Computed values

VTiGe2Si2 [C2, monoclinic] by PBEsol => average volume per atom 14.0 Å³/atom